DFT results

Compound, Symmetry, Theory, Elastic shear modulus [GPa], E [GPa], Poisson's ratio, Crystal density [g/cc], Bulk modulus (K) [GPa], Universal elastic anisotropy (AU)
AgAu2O4, I4_1/a, DFT-r2SCAN, 43.7, 116, 0.32, 10.3, 109, 0.36
TiNbB4, P6/mmm, DFT-r2SCAN, 249, 575, 0.16, 5.75, 276, 0.17